Calculated properties

We ran r2SCAN with hybrid band edges on amorphous Sc0.7Ge0.3O1.65 on a GaN substrate (remark: a learned potential made the glass; this method failed a lab check: barrier for electrons) and found that its conduction-band offset (Sc0.7Ge0.3O1.65 minus GaN) is 1.649 eV. We ran r2SCAN+rVV10 with HSE06 band edges on the CaTiO3(100)/Co(0001) interface and found that its n-SBH is 0.20 eV. When amorphous Ge0.7Zr0.3O2 on a 1L-WS2 substrate is calculated with r2SCAN with hybrid band edges (remark: a learned potential made the glass; this method failed its lab check), the conduction-band offset (Ge0.7Zr0.3O2 minus WS2) is 0.662 eV and the valence-band offset (WS2 minus Ge0.7Zr0.3O2) is 3.59 eV. When Fm-3m Pd(100) on P63/mmc LaSeF(10-10) is calculated with r2SCAN+rVV10 with HSE06 band edges (remark: this method failed a lab check: a barrier's change between two metals on one substrate), the n-SBH is 1.52 eV and the p-SBH is 0.93 eV. When monolayer MoTe2 on Nb(110) is calculated with r2SCAN+rVV10 with HSE06 band edges (remark: this method failed a lab check: a barrier's change between two contacts, against spectra), the n-SBH is 0.631 eV and the p-SBH is 0.745 eV. We ran r2SCAN+rVV10 with HSE06 band edges on Zr2Ni(101) deposited on AlN(10-10) (remark: this method failed a lab check: a barrier's change between two metals on one substrate) and found that its n-SBH is 2.23 eV and its p-SBH is 3.41 eV. We ran r2SCAN with HSE06 band edges on a film of ScPd2Ga on Ge(111) (remark: this method failed its lab check) and found that its n-SBH is 0.34 eV and its p-SBH is 0.32 eV. When a film of ErPt3 on GaN(10-10) is calculated with r2SCAN with HSE06 band edges (remark: this method failed its lab check; 4f levels left out), the n-SBH is 1.09 eV and the p-SBH is 2.06 eV. When amorphous Zr0.8Hf0.2O2 on a GaN substrate is calculated with r2SCAN with hybrid band edges (remark: a learned potential made the glass; this method failed a lab check: barrier for electrons), the conduction-band offset (Zr0.8Hf0.2O2 minus GaN) is 1.224 eV. We ran r2SCAN with HSE06 band edges on Mo3P on AlAs(110) (remark: this method failed its lab check) and found that its n-SBH is 0.98 eV and its p-SBH is 1.01 eV. When VSe2/1L-phosphorene is calculated with r2SCAN+rVV10 with HSE06 band edges (remark: this method failed a lab check: a barrier's change between two contacts, against spectra), the n-SBH is 1.181 eV and the p-SBH is 0.336 eV. We ran r2SCAN with hybrid band edges on amorphous Be0.8Si0.2O1.2 on a 1L-WS2 substrate (remark: a learned potential made the glass; this method failed its lab check) and found that its conduction-band offset (Be0.8Si0.2O1.2 minus WS2) is 2.983 eV and its valence-band offset (WS2 minus Be0.8Si0.2O1.2) is 3.281 eV. We ran r2SCAN+rVV10 with HSE06 band edges on the ZnO(10−10)/Ni(001) interface and found that its n-SBH is 0.24 eV. In the lab, Ni on ZnO shows a Schottky barrier for electrons of 0.613 eV (MBE film on sapphire, I-V). When a film of Sn on AlGaN2(10-10) is calculated with r2SCAN with HSE06 band edges (remark: this method failed its lab check), the n-SBH is 1.63 eV and the p-SBH is 2.55 eV. When I4/mcm CuAl2(110) on Cmme Pb2OClF(010) is calculated with r2SCAN+rVV10 with HSE06 band edges (remark: this method failed a lab check: a barrier's change between two metals on one substrate), the n-SBH is 0.54 eV and the p-SBH is 2.80 eV. We ran r2SCAN+rVV10 with HSE06 band edges on Mo(111) deposited on ZrMo2O8(20-1) (remark: this method failed a lab check: a barrier's change between two metals on one substrate) and found that its n-SBH is 0.50 eV and its p-SBH is 3.83 eV.